Computed values

compound  symmetry  system  method  result
orthorhombic Sn15GaO32  #69  (001) slab  r2SCAN meta-GGA  surface formation energy 1.22 J m-2
monoclinic Sn7CrAl16O32  #8  -  HSE06 hybrid DFT  theoretical bandgap 3.44 eV
tetragonal Al2MgTe4  #82  (100) slab  r²SCAN+rVV10  surface formation energy 0.57 J m-2
Cu2ZnGeTe4  I-42m  no spin  HSE06 hybrid DFT  formation energy from the elements -0.30 eV per atom
monoclinic LaCCl  #12  -  r²SCAN+rVV10  theoretical density 4.47 g/cc; formation energy with respect to competing phases 33 meV/atom; cohesive energy 5.96 eV per atom; DOS at the Fermi level 0.35 per eV per atom
monoclinic Sn4FeZn3P16O48  #3  -  r2SCAN meta-GGA  formation energy from the elements -2.11 eV per atom
tetragonal GaInAg2Se4  #82  -  r²SCAN+rVV10  E_form of the lowest-energy stoichiometric antisite pair 0.06 eV
Ca5Sb2Te2  Cmce  -  derived from HSE06, and from the study of doping limits (r²SCAN+rVV10, against HSE06's band edges)  separation of the n-type and p-type Fermi-level pinning energies 1.01 eV
hexagonal Hf2CSb  #194  -  r2SCAN meta-GGA  net spin moment 0.00 μB per atom
triclinic ReZr15O32  #1  -  r2SCAN meta-GGA  incompressibility 227 GPa
chalcopyrite MgSiAs2  -  -  derived from HSE06, and from the study of doping limits (r²SCAN, against HSE06's band edges)  separation of the n-type and p-type Fermi-level pinning energies 1.71 eV
orthorhombic Sn2LaCa  #38  -  r2SCAN meta-GGA  net spin moment 0.00 μB per atom